{"compound": "tetragonal Ba2SrLu2O5Te", "space_group": "I4/mmm", "method": "MACE-MPA-0 (machine-learned potential)", "V/N [Å³/atom]": 20.2}
{"compound": "monoclinic Pb3Zn2S2Te3", "space_group": "Cm", "system": "(010) surface, 6.1-Å-thick slab", "method": "PET-OMat-S (machine-learned potential)", "surface energy γ [J m⁻²]": 0.30}
{"compound": "cubic PtCu3", "space_group": "Pm-3m", "system": "Co substitutional on Pt (CoPt), 1-in-8 replacement", "method": "MACE-MPA-0 (machine-learned potential)", "substitution energy E_sub [eV]": 1.33}
{"compound": "Y4SiPTe2", "space_group": "P2/m", "system": "neutral Y vacancy (next to 2 P, 1 Si and 3 Te), 32-atom cell", "method": "r2SCAN", "mean outward displacement of first-shell atoms from the defect site [Å]": 0.044, "maximum displacement of a host atom from its unrelaxed position [Å]": 0.117}
{"compound": "monoclinic Y3Au4Ga2", "space_group": "C2/m", "method": "PBEsol", "min. optical phonon freq. at Γ (imag. as negative) [cm-1]": 40.14}
{"compound": "tetragonal Hf2FePtSb2", "space_group": "I-42d", "system": "(110) surface, 6.6-Å-thick slab", "method": "PET-OMat-S (machine-learned potential)", "surface energy γ [J m⁻²]": 1.43}
{"compound": "orthorhombic Ni3Cu2Al5", "space_group": "Cmmm", "method": "EAM (force field)", "remark": "doubtful: it relaxed to a cell whose proportions differ from the given one's by over 8%", "min. optical phonon freq. at Γ (imag. as negative) [cm-1]": -88.79}
{"compound": "orthorhombic Zr3RuO", "space_group": "Cmcm", "system": "(110) surface, 9.4-Å-thick slab", "method": "r2SCAN", "vacuum work function [eV]": 3.32}